Computed values

## Cu2MgSiSe4 in #31, (010)-plane biaxial strain: +4.5%, cell clamped out of plane
MACE-MPA-0 (machine-learned potential) results
energy relative to the unstrained structure: 32.55 meV/atom
average in-plane stress (tensile positive): 4.629 GPa

## SnGeSe2 in #12, -2% [0001] uniaxial strain
PBEsol results
energy relative to the unstrained structure: 1.841 meV/atom
uniaxial tensile stress (negative in compression): -1.216 GPa

## CuAl2-type dichromium boride, ε_biax = -2% in the (001) plane
MACE-MPA-0 (machine-learned potential) results
energy relative to the unstrained structure: 14.05 meV/atom
average in-plane stress (tensile positive): -12.07 GPa

## Zn2Ge2PAs3 in #1, -2% [100] uniaxial strain
PBEsol results
energy relative to the unstrained structure: 2.897 meV/atom
uniaxial tensile stress (negative in compression): -2.064 GPa